{"compound": "Ca5Si4", "space_group": "C2/m", "system": "(100) surface, ending in Ca over CaSi", "method": "DFT-r2SCAN", "work function Φ [eV]": 2.15}
{"compound": "(0001) hexagonal Al2 Hf6 Pt1 surface", "space_group": "P-62m, no. 189", "system": "outermost layer Hf3Al2, subsurface Hf3Pt", "method": "DFT-r2SCAN", "work function Φ [eV]": 3.32}
{"compound": "(110) cubic Al13 Mn4 Si4 surface", "space_group": "F-43m, no. 216", "system": "outermost layer Mn2Al5Si2, subsurface MnAl4", "method": "DFT-r2SCAN", "work function Φ [eV]": 4.36}
{"compound": "(100) cubic Cu1 Ga1 Ir1 Ni1 surface", "space_group": "F-43m, no. 216", "system": "outermost layer CuGa, subsurface NiIr", "method": "DFT-r2SCAN", "work function Φ [eV]": 3.68}